With r2SCAN+rVV10, we obtain for La-doped ferroelectric orthorhombic ZrO2 (Pca2_1) with 12.5% of the cations substituted, the dopants clustered on neighboring sites and charge-compensating vacancies on 3.12% of the O sites (at zero stress, Zr28La4O62 supercell without domain walls, tensor axes: 1 long axis, 3 along P (P = 0 in fluorite)) (remark: the polar phase is strongly distorted) a clamped-ion piezoelectric constant e33 of 0.49 C/m2, a piezoelectric tensor component e33, internal-displacement contribution of 0.74 C/m2 and an unrelaxed-ion elastic constant C33 of 412 GPa.
Calculations on the reaction TiBr* → Ti* + Br* on Si-terminated TiSi(210) (axes b < c < a) with rev-vdW-DF2 (remark: this method missed its lab check) yield an Ea from the adsorbed reactant of 1.07 eV.
With PBEsol, we obtain for Zr5AgSb3 in P63/mcm (crystal structure from r2SCAN) a ballistic conductance per unit area across the (0001) plane of 0.415 ×10¹⁵ S/m², a ballistic conductance per unit area across the (10-10) plane of 0.220 ×10¹⁵ S/m², a ballistic conductance per unit area across the (11-20) plane of 0.222 ×10¹⁵ S/m² and a ballistic conductance per unit area across the (10-11) plane of 0.365 ×10¹⁵ S/m².
Calculations on the point defect W_In in indium gallium zinc oxide in R3m (single-mode RTA at T = 300 K, ordered approximant, net defect charge +3 e, 1×10²⁶ defects/m³, e-ph scattering omitted) with PBEsol (partly with r2SCAN force constants) + T-matrix and Boltzmann transport (remark: the same calculation in r2SCAN missed its lab check on dopants that give free carriers; the defect's scattering is probably a little low; the change in the bonds probably reaches beyond the atoms calculated; the real, disordered material conducts heat much less well) yield a phonon frequency at 50% cumulative lattice thermal conductivity of 1.2 THz and a phonon mean free path at 50% cumulative thermal conductivity of 290 nm.
With ωB97M-V//ωB97X-D3(BJ), we obtain for the gas-phase dissociative electron attachment e⁻ + Nb(OH)4 → Nb(OH)3⁻ + OH (remark: not checked against measurements) a thermochemical threshold at 0 K of 4.11 eV.
With r2SCAN+rVV10, we obtain for the removal of one surface atom as H2O(g) on hydroxylated anatase-phase TiO2(001), 4.7 terminal OH per nm², after adsorbing 6.2 HF per nm² (1.28 nm^2 surface supercell) (remark: not checked against measurements; a rebuilt layer, which a real surface needn't reach; an upper bound) an E_removal (easiest site found, any ligands from the surface) of 0.95 eV.
With scalar-relativistic CCSD(T), we obtain for an isolated neutral Se–Y atom pair (collision treated classically, repulsive wall only, lowest state found, as a function of relative translational energy) (remark: not checked against measurements; less sure, as one determinant describes the pair poorly) a σm at 100 eV of 4.74 Å², a σm at 300 eV of 2.87 Å², a σm at 1000 eV of 1.50 Å² and a σm at 3000 eV of 0.795 Å².
With r2SCAN+rVV10 on r2SCAN geometries, we obtain for an extra Al atom in amorphous Ta2O5 (charge +3, mean over cells) (remark: not checked against measurements; a learned potential made the glass; a lower path may be missing) a diffusion barrier for 10 Å of travel starting at the global-minimum site of 2.78 eV.